crystal, space group, system, functional, remark, energy relative to the P63/mmc structure [meV/atom]
c-boron nitride, -, -, DFT (LDA), -, -63.11
tetragonal copper(II) selenide, P4/nmm, -, revPBE, doubtful: it includes the strain energy of another functional's geometry, 68.62
alpha-cristobalite SiO2, P41212, -, MACE-MPA-0 (machine-learned potential), -, -11.12
rhombohedral graphite (C), R-3m, -, DFT (LDA), -, 0.17
zinc-blende aluminum arsenide, -, -, MS2, -, -289.3
rock-salt SrO, Fm-3m, -, PBE+D4, -, -90.81
WC-type hafnium nitride, -, -, DFT-PBE, doubtful: it includes the strain energy of another functional's geometry, 361.2
WC-type vanadium nitride, -, -, RPBE, doubtful: it includes the strain energy of another functional's geometry, -68.84
tetragonal SrMg2, I4/mmm, -, DFT-r2SCAN, doubtful: it includes the strain energy of another functional's geometry, 96.84
rhombohedral MgZn, R-3m, -, PET-OMAD-S (machine-learned potential), -, 92.25
orthorhombic CeNiSn, Pnma, -, MACE-MPA-0 (machine-learned potential), -, -60.45
wurtzite GeC, P63mc, started as wurtzite, PBE+D3(BJ), -, -507.5
WC-type NbN, P-6m2, -, SevenNet-l3i5 (machine-learned potential), -, -40.31
cubic platinum monobismuthide, Pm-3m, -, DFT-PBE, doubtful: it includes the strain energy of another functional's geometry, 233.0
anatase-type tin dioxide, I41/amd, -, DFT-PBE, doubtful: it includes the strain energy of another functional's geometry, -488.1
orthorhombic barium hydride, -, -, DFT-r2SCAN, -, -20.45